| Compound | Space group | System | Method | Electron effective mass [m_e] |
|---|---|---|---|---|
| monoclinic Bi₂Sb₆SeS₅Te₆ | #6 | - | PBE+D3(BJ) | 0.16 |
| monoclinic Sn₂MgO₃ | #12 | 2D form, 2L | PBE+D3(BJ) | 0.91 |